Formula & Space group & Case & Functional & Result & experiment \\
\hline
CoPtNi & - & film with its surfaces parallel to the (001) planes, film thickness ca. 13 Å, {0001} surface in the underlying hexagonal setting, Pd substitution at the outermost Pt positions & GGA-PBE & computed E$_{gap}$ 0.00 eV & - \\
SiSeS & Ima2 & - & PET-OMAD-S+D3(BJ) (machine-learned potential) & volume per atom 23.6 Å3/atom & - \\
CoNiAl$_2$ & Cmcm, #63 & (0 0 1) slab, 8.2 Å thick & GGA-PBE & avg. NN distance r$_{NN}$ 2.442 Å; extent of the slab's atomic coordinates along the surface normal 6.323 Å; minimum atomic pair distance r$_{min}$ 2.394 Å & - \\
HfZr$_2$W$_3$N$_6$ & P3, #143 & - & MS2 & volume per atom 11.5 Å3/atom & - \\
tetragonal Fe$_2$B & - & (1 0 1) slab, 6.4 Å thick & GGA-PBEsol & net magnetic moment μ 1.36 μB/atom & - \\
In$_2$AlPSb$_2$ & P3m1, #156 & - & GGA-PBEsol & a-axis length 4.355 Å; c-axis length 10.80 Å; ρ 4.974 g/cm^3; avg. NN distance r$_{NN}$ 2.642 Å; minimum atomic pair distance r$_{min}$ 2.557 Å & - \\
Zn$_8$Se$_2$TeS$_5$ & Pm, #6 & - & GGA-PBE & ρ 4.568 g/cm^3; avg. NN distance r$_{NN}$ 2.390 Å; a-axis length 6.861 Å; cell length b 3.966 Å; c-axis length 13.15 Å; β (conventional cell) 100.1 ° & - \\
PtPd$_2$Hg & C2/m, #12 & - & MACE-MPA-0 (machine-learned potential) & volume per atom 16.7 Å3/atom & - \\
cuprite-type Ag$_2$O & - & (1 1 1) slab, 8.3 Å thick & DFT-LDA & computed E$_{gap}$ 0.47 eV & Ag2O (Pn-3m): band gap 1.46 eV (p-type) \\
Mg2TiSiO6 & R3 & B substituting for Si, 1 in 4 & MACE-MPA-0+D3(BJ) (machine-learned potential) & ΔE$_{sub}$ 2.15 eV & - \\
Cu & Fm$\bar{3}$m, #225 & - & r2SCAN+D3(BJ)-ATM & density of states within about 0.4 eV of the Fermi energy 0.319 states/eV per atom & - \\
BiTaSe$_4$ & Cm, #8 & free-standing 2D crystal, 1 ML & PBE+D3(BJ) & avg. NN distance r$_{NN}$ 2.628 Å; height difference Δz between the highest and lowest atoms 3.471 Å; a-axis length 3.600 Å; cell length b 6.801 Å & - \\